Calculated properties

PBEsol run on ordered Nb0.75Ta0.25O2 (C222) finished: maximum first-shell bond length around oxygen = 2.197 angstrom
PBE run on MoSi2C3 (P3m1) finished: average volume per atom = 11.3 A^3/atom
PBEsol run on Pb6S5Se (P-3m1) finished: formation energy = -0.55 eV per atom
GW (G0W0 from PBEsol) run on Ga2AlSb3 (P3m1) finished: calculated min. direct gap = 0.798 eV